Computed values

Within DD-PBE0 on HSE06 geometries, O incorporated on the N sublattice neighboring a Ga vacancy in wurtzite GaN (charge 0, spin 1, about Cs symmetry, nucleus: Ga with 4 N at 1.88 to 1.99 Å, 4.68 Å from the atom with the most spin) (remark: the ground state is unsure; the isotropic part lacks core polarization) is found to have a gallium-69 contact hyperfine constant of -11.3 MHz and a dipolar hyperfine coupling T(⁶⁹Ga) (A∥ = A_iso + 2T) of 0.84 MHz.
Within PBEsol on HSE06 geometries, N at an interstitial site in monoclinic Ga2O3 (charge +2, spin 1/2, about C1 symmetry, nucleus: Ga with 4 O at 1.83 to 1.89 Å, 2.86 Å from the atom with the most spin) (remark: the isotropic part lacks core polarization) is found to have a gallium-69 contact hyperfine constant of -4.67 MHz and a dipolar hyperfine coupling T(⁶⁹Ga) (A∥ = A_iso + 2T) of 1.18 MHz.
Within PBEsol on HSE06 geometries, interstitial N in InGaZnO4 (space group P2/m) (Ga and Zn ordered in rows, charge +1, spin 1, about Cs symmetry, nucleus: Ga with 5 O at 1.87 to 2.11 Å, 2.59 Å from the atom with the most spin) (remark: this charge is never the stable one; the isotropic part lacks core polarization) is found to have a gallium-69 contact hyperfine constant of 28.3 MHz and a dipolar hyperfine coupling T(⁶⁹Ga) (A∥ = A_iso + 2T) of 2.64 MHz.